Computed values

| formula | symmetry | case | observed | functional | calculated band gap [eV] |
|---|---|---|---|---|---|
| copper(I) dicyanamide | Cmcm | ε_biax = +2% in the (001) plane | - | HSE06+D3 | 3.99 |
| Cd₂Mg₄S₃Se₃ | P3m1 | - | - | DD-PBE0 | 2.92 |
| BeCdSeTe | Cc | - | - | HISS | 2.97 |
| Sr₂MnO₂Cl₂ | I4/mmm | - | - | sX-LDA | 1.96 |
| YCuMnGe₂ | I4̄m2 | uniaxial strain ε = +1.5% along [110] | - | HSE06 | 0.00 |
| BeZn₂S₂Se | P3m1 | - | - | evGW0@r2SCAN | 3.60 |
| TlNbOBr4 | C2 | at 3 GPa | - | RS-DDH | 1.68 |
| Be₂Mg₂Se₃Te | R3m | uniaxial strain ε = +2% along [11̄00] | - | r2SCAN+SOC | 1.47 |
| In₃AlPAs₃ | Pmm2 | - | - | PBEsol | 0.26 |
| potassium chloride | Cmcm | - | KCl (NaCl type, Fm-3m): band gap 8.5 eV | HSE06 | 6.01 |
| BaY | P6̄m2 | - | - | HSEsol | 0.00 |
| InGa₆P₇ | R3m | P = 2 GPa | - | HSE06 | 1.91 |
| Hg₃ZnS₄ | P4̄3m | - | - | HISS | 1.43 |
| Mg3BN3 | P4/mmm | +1.6% biaxial strain in the (001) plane, other dimensions held | - | HSE06 | 1.24 |
| Sc₂InAlN₄ | Cmmm | - | - | sX-LDA | 1.87 |
| PbBr₃ | C2/m | - | - | GW (G₀W₀@HSE06) | 3.73 |
| C54 TiSi2 | Fddd | -1.6% biaxial strain in the (100) plane | unstrained TiSi2 (face-centred orthorhombic, Fddd): band gap 0 eV (a metal, no gap) | LDA | 0.00 |
| CaAuAs | P6̄2m | - | - | HSE06 | 0.00 |
| LiMn₃S₄F₂ | P3̄m1 | uniaxial strain ε = +1% along [112̄0] | - | HSE06 | 0.00 |
| Li₂ThGeSe₃S | Pm | - | - | TASK | 2.03 |
| MgZn₃S₂Se₂ | R3m | - | - | HSE06 | 2.64 |
| YPt₂Au₃ | Imm2 | - | - | r2SCAN+SOC | 0.00 |
| TaNb₂Cr₂Mo | Cmmm | +2.4% biaxial strain parallel to (010), zero out-of-plane strain | - | HSE06 | 0.00 |
| Cs₄Li₄Te₃Se | I4mm | - | - | DD-r2SCANH | 3.94 |
| Zn₂InNO₂ | Cmc2₁ | - | - | HSE06 | 1.68 |
| RbScSbH | P3m1 | - | - | PBEsol | 1.73 |
| Zr₂InAl | P4/mmm | ε_biax = -0.5% in the (100) plane | - | TASK | 0.00 |
| Mg5ScPd3Zn3 | Imm2 | - | - | HISS | 0.00 |
| CsIn₄I₅ | I4/m | - | - | r2SCAN | 2.18 |
| Cd₅SnS₄Te₂ | P3m1 | using the Cd₅ZnS₄Te₂ cell parameters | - | HSE06 | 0.97 |
| Rh₃Cu | P4/mmm | - | - | PBEsol | 0.00 |
| Mg₃ZnTe₄ | P4̄3m | - | - | SCAN | 2.30 |